Calculated properties

F-43m GaP with [Be_Ga] = 1.5×10²¹ cm⁻³ (6.25% of Ga sites), neutral dopants in a periodic supercell, undoped r2SCAN lattice parameters, without SOC
functional: HSE06 on r2SCAN geometries
remark: this method missed its lab check
optical m* (undoped host, RBA, same hole density p): 0.475 m0
unscreened plasmon energy of the undoped host at matched hole density in the rigid-band approximation (RBA): 2.12 eV

wurtzite ZnO (space group P6$_3$mc, #186), migration of the Fe interstitial, path: the lowest for long-range travel within one plane, charge +2
functional: HSE06
remark: not checked against measurements
E$_{mig}$: 0.46 eV

hafnon (HfSiO$_4$), B-Si pair (B$_{\mathrm{Si}}$–Si$_{\mathrm{Hf}}$), charge -2, spin 1/2, about Cs symmetry, nucleus: O with 1 B at 1.54 Å, 1 Si at 1.75 Å and 1 Hf at 2.20 Å, 1.75 Å from the atom with the most spin, mean of 2 alike
functional: r2SCAN on HSE06 geometries
remark: in a test radical the isotropic part was over 25% off the all-electron value
a$_{iso}$(¹⁷O): -15.3 MHz
electron–nuclear dipolar coupling constant T for ¹⁷O (A∥ = A$_{iso}$ + 2T): -5.42 MHz

pristine AlN (10$\bar{1}$0) facet, surface N atom (bonded to 3 Al, and to Si of the adsorbate; 0.2 Å above the adsorbate-free surface's top heavy atom) beside reacted SiHCl3 (split into Cl2HSi (on Al and N) and Cl (on Al)), adsorbate coverage of 1.08 per nm²
functional: HSE06 ΔSCF on r2SCAN+rVV10 geometries
remark: its lab check passed, but had no case like this; other products may be lower
E$_B$(N 1s) (adsorbate-free surface E$_{vac}$ = 0, calibrated to one experimental line): 402.53 eV
N 1s binding energy shift relative to the substrate peak: 1.41 eV

(10$\bar{1}$0)-oriented GaN with an otherwise clean surface and −1.5% in-plane biaxial strain, reaction H* + H* → H2(g) (recombinative desorption) at two bonded surface atoms (Ga-H and N-H), A = 1.28 nm² per surface cell
functional: ωB97M-V//r2SCAN+rVV10
remark: not checked against measurements
net reaction energy to the desorbed, separated products: 2.07 eV
ΔE(ads. products), pre-desorption reaction energy: 1.88 eV
E$_{des}$ of the gaseous product: 0.19 eV

a-SiO$_2$ (4.1 OH/nm²), reaction O-H* + O-GaCl2* → (O)2GaCl* + HCl (later ligand exchange; following O-H* + GaCl3 → O-GaCl2* + HCl; the grafted Ga is bonded to one O and one OH of the surface), in-plane supercell area of 1.45 nm²
functional: r2SCAN+rVV10
remark: this method missed its lab check on barriers; one patch of a glass that a learned potential made; other bonds change too
E$_a$,rev (from adsorbed products): 0.36 eV
overall energy barrier including desorption (largest rise from any state to a subsequent one): 1.92 eV

reaction AlH2(acac)* → AlH(acac)* + H* on Al-terminated NiAl(100), acac: acetylacetonate
functional: rev-vdW-DF2
remark: this method puts whole depositions too far uphill; a bond is so stretched that an adsorbate may be little more than its pieces
reaction energy for separately adsorbed reactants and products: 0.02 eV

a P vacancy near the interface of Al2O3 on In-terminated InP(001), 2.0 Å into the InP from interface 1, the upper cation-terminated (001) face of InP against Al2O3
functional: r2SCAN
remark: one site in one model; includes a wider rearrangement of the stack; the same calculation in HSE06 missed its lab check
(+1/0) charge transition level above the VBM of InP: 0.88 eV
(0/-1) charge transition level above the VBM of InP: 0.99 eV

the gas-phase ligand exchange NbH3Cl2 + AlH3 → NbH4Cl + AlH2Cl
functional: collision-limit rate theory on ωB97M-V//ωB97X-D3(BJ)
remark: not checked against measurements; no saddle was found, and the real rate may be far lower; the pair may be trapped as a complex
log10 per-collision reaction probability (upper bound, 100 °C, high-pressure limit): -5.1
log10 per-collision reaction probability (upper bound, 200 °C, high-pressure limit): -3.8
log10 per-collision reaction probability (upper bound, 300 °C, high-pressure limit): -2.9
log10 per-collision reaction probability (upper bound, 400 °C, high-pressure limit): -2.3

diamond-cubic Ge (space group Fd-3m), Cu on Ge's site, at the measured lattice, charge -1, spin 1, about C3v symmetry, nucleus: Ge with 1 Cu at 2.31 Å and 3 Ge at 2.45 Å, 2.31 Å from the atom with the most spin
functional: HSE06
remark: the ground state is unsure; probably depends on the cell's size; sensitive to the k-mesh
site spin magnetisation (Voronoi-cell integration): 0.006 electrons
site-projected net spin of s character (PAW sphere): -0.003 electrons
N$_p$↑ − N$_p$↓ in the atom's PAW sphere: -0.003 electrons
d-projected spin magnetization within the atom's PAW sphere: 0.005 electrons

the reaction OH* → H* + O* on Rh(100)
functional: rev-vdW-DF2
remark: this method missed its lab check
energy barrier for the surface reaction from the adsorbed initial state: 0.86 eV

In$_2$O$_3$ in the amorphous state, O atom (bonded to 4 In at 2.11 to 2.32 Å), pristine structure from quench run 5
functional: HSE06 on r2SCAN geometries
remark: such values missed their lab check; a learned potential made the glass
¹⁷O C_Q: 3.31 MHz

HCOO adsorbed on Ir(111) precovered with 2.9 CH2CHCH2 per nm², 1.03 nm² cell
functional: rev-vdW-DF2
remark: this method missed its lab check on clean surfaces
formation energy relative to H$_2$O(g), CH$_4$(g) and H$_2$(g): 1.09 eV
change in adsorption energy relative to the clean surface (positive = weaker binding): -0.02 eV

ZrCpCl3_ads + AlH$_3$_ads → ZrCpCl2_ads + AlH$_3$Cl_ads on Al-terminated D0_23-ZrAl$_3$(110)
functional: r2SCAN+rVV10//rev-vdW-DF2
remark: this method puts whole depositions too far uphill
reaction energy for separately adsorbed reactants and products: -0.18 eV

initially bare CoSi2(111), ending in a Si-Co-Si trilayer, after adsorbing 12.8 Cl per nm², 1.10 nm² cell
functional: r2SCAN+rVV10
remark: a rebuilt layer, which a real surface needn't reach; from a provisional projection
mean Cl-Si ICOHP for added Cl bonded to 1 Si: -7.24 eV
avg. Cl-Si bond order from ICOBI, added Cl on 1 Si: 0.88

cubic Y$_2$O$_3$ (space group Ia$\bar{3}$, #206), Al-N pair (Al$_{\mathrm{Y}}$–N$_{\mathrm{O}}$), charge +3, C1 symmetry, local vibrational mode: the 5th highest of 6
functional: r2SCAN
angle between ⟨110⟩ and the displacement of the defect N atom: 14 degrees

first intermediate in the aqueous cleavage of the Si-O bond of SiF3-OZr(OH)3 (a cluster model of a silicate of Zr) by HF2⁻, 3 further explicit waters, etchant at 1 mol/L, associative path; at this point: adduct
functional: B3LYP-D4/C-PCM
Si(central)–O(leaving) bond length: 1.626 angstrom

amorphous InGaZnO_x (In/Ga/Zn molar ratio 4/1/1), O atom (bonded to 4 In; 2.76 Å from the defect) at an O vacancy (charge 0; the missing O was bonded to 3 In; nearest metals In at 1.5 Å, In at 2.3 Å, In at 2.8 Å, In at 3.8 Å and In at 3.9 Å)
functional: r2SCAN
remark: not checked against measurements; a learned potential made the glass; includes a lasting rearrangement of the glass; with the core hole its sign may differ
initial-state O 1s core-level shift (CLS) from the mean O binding energy in the defect-free film: -0.27 eV
O 1s binding energy shift without final-state effects, relative to the same atom in the absence of the defect: 0.11 eV

MoC (space group P-6m2), dissolved Sn, rich limits set by the pure elements or spontaneous vacancies, ignoring other compounds
functional: optB86b-vdW on r2SCAN geometries
remark: not checked against measurements
Q$_{int}$ (equilibrium, Mo-rich, from the most stable site): 9.04 eV
Q$_{int}$ (equilibrium, C-rich, from the most stable site): 9.49 eV

cubic Mo$_3$Si (space group Pm$\bar{3}$n, #223), Cr$_3$Si-type, (001)[010] shear, other stress components relaxed
functional: r2SCAN
strain energy at 1.4% shear strain: 1.1 meV per atom
strain energy at 3.5% shear strain: 6.6 meV per atom
strain energy at 7% shear strain: 26.4 meV per atom
strain energy at 10.5% shear strain: 59.0 meV per atom
strain energy at 14% shear strain: 103.2 meV per atom
strain energy at 17.5% shear strain: 157.2 meV per atom

tetragonal rutile SnO$_2$, Al-Ta pair (Al$_{\mathrm{Sn}}$–Ta$_{\mathrm{Sn}}$), most stable geometry for each charge state
functional: HSEsol
remark: the supercell may bias an open shell's anisotropy; not checked against measurements
lowest eigenvalue of the elastic dipole tensor in charge state +1, with the Fermi level at the VBM (positive for lattice expansion): -17.0 eV
intermediate principal double-force moment of the defect (elastic dipole, positive = expansive), charge +1, Fermi level at the top of the valence band: -16.7 eV
highest principal component of the elastic dipole tensor, P$_{max}$ (charge state +1, Fermi level at the valence band maximum, positive for expansion of the host): -4.7 eV

short-circuited capacitor of tetragonal P4mm PbZr$_{0.5}$Ti$_{0.5}$O$_3$(001) with Rh-terminated RhAl(001) electrodes, 16 cation planes thick, ending in (Zr,Ti)O2 below and PbO above, ordered alloy, CsCl-type RhAl strained to fit the film, abrupt single-domain model, polarized toward the top interface
functional: r2SCAN+rVV10
remark: not checked against measurements
mean out-of-plane polar cation–anion displacement δ$_z$ in the bulk crystal: 0.42 angstrom

Cd-doped wurtzite ZnS with Cd on 50% of cation sites, relaxed lattice parameters and positions (zero stress), one Zn$_{24}$Cd$_{24}$S$_{48}$ SQS, no configurational averaging
functional: PBEsol
remark: not checked against measurements
basal-plane static dielectric constant at fixed strain: 9.21
ε$_{33}$^S (static): 9.78
ε$_∞$,⊥: 6.14
ε$_∞$ parallel to c: 6.26

near-interface H interstitial at Al$_2$SiO$_5$ on GaN(0001), 2.5 Å into the amorphous Al2SiO5 from interface 1, the Ga face, (0001), of GaN against Al2SiO5, bonded to 1 O at charge +1, bonded to 1 Al + 1 Si at charge -1
functional: HISS
remark: one site in one model; one charge is only metastable; the same calculation in HSE06 missed its lab check
(+1/0) charge transition level above the VBM of GaN: 5.70 eV